* monoclinic Ni<sub>8</sub>Co<sub>2</sub>Mn (C2/m): DFT (r2SCAN) average net Bader charge per Mn atom 0.68 e, average net Bader charge per Co atom 0.18 e, average net Bader charge per Ni atom -0.13 e
* monoclinic Cu<sub>3</sub>SnP<sub>4</sub>O<sub>16</sub> (Pm): DFT (r2SCAN) CBM effective mass 1.40 m_e
* monoclinic PtSr<sub>2</sub>Ge<sub>2</sub> (C2/m): DFT (r2SCAN) formation energy -0.8 eV atom⁻¹
* trigonal HfRb<sub>2</sub>As<sub>2</sub>S<sub>6</sub> (P-3): r2SCAN+rVV10 energy above the convex hull 0.0 meV per atom, atomisation energy per atom 4.08 eV atom⁻¹, density 3.93 g/cm3, ΔE<sub>f</sub> with SOC -1.083 eV atom⁻¹
* monoclinic CoCl<sub>2</sub>·2H<sub>2</sub>O (C2/m): hybrid DFT (HSE06) calculated E<sub>g</sub> 4.6 eV
* trigonal Sn<sub>7</sub>Nb<sub>10</sub> (P-31m): DFT (r2SCAN) density of states at the Fermi level 0.67 per eV per atom
* tetragonal MoNb<sub>4</sub>Ta<sub>5</sub> (P4/mmm): DFT (r2SCAN) real part of the relative permittivity at 633 nm -2.8, ε″(633 nm) 14
* orthorhombic U<sub>2</sub>NaRb<sub>2</sub>O<sub>7</sub> (Cmcm): r2SCAN+U shifted to the HSE06 gap direct absorption edge (α = 1 μm⁻¹) 4.33 eV, calculated E<sub>onset</sub> − E<sub>g</sub> 1.57 eV, direct absorption edge (α = 10 μm⁻¹) 4.71 eV, coefficient of direct absorption for 589 nm light 0.00 per μm, limiting efficiency of a 0.5-micrometre-thick solar cell based on the direct absorption spectrum 0.6 %
* monoclinic Ag<sub>3</sub>As<sub>2</sub>Se<sub>4</sub> (C2/c): hybrid DFT (HSE06) calculated E<sub>g</sub> 0.0 eV
* K3La2CeO6 (C2/m): r2SCAN+U energy above the convex hull 0.0 meV per atom, density 4.75 g/cm3
* Mg6Rh2Pt (P-3m1): DFT (r2SCAN) Mg–Pt nearest-neighbor distance 2.55 Å, Mg–Rh nearest-neighbor distance 2.66 Å
* monoclinic Al<sub>8</sub>Cr<sub>3</sub> (C2/m): DFT (r2SCAN) bulk modulus K 98 GPa
* orthorhombic ZnPt<sub>3</sub>Mg<sub>2</sub> (Cmmm): DFT (r2SCAN) mean atomic volume 15 Å^3/atom
* orthorhombic Al<sub>3</sub>GaIrSr (Pmma): DFT (r2SCAN) interband ε<sub>2</sub> at 3 eV 17, interband ε<sub>2</sub> at 5 eV 7.2
* tetragonal Ir<sub>3</sub>RhLa<sub>2</sub>As<sub>4</sub> (P-4m2): DFT (r2SCAN) mean atomic volume 19 Å^3/atom
* cubic Ga<sub>2</sub>MnO<sub>4</sub> (Fd-3m): r2SCAN+U bulk-to-shear modulus ratio 2.66, compressional wave velocity 7.00 km s⁻¹, v<sub>t</sub> 3.50 km s⁻¹, mean sound velocity v<sub>m</sub> 3.93 km s⁻¹, Debye characteristic temperature 529 K, theoretical minimum κ<sub>L</sub> 1.6 W/mK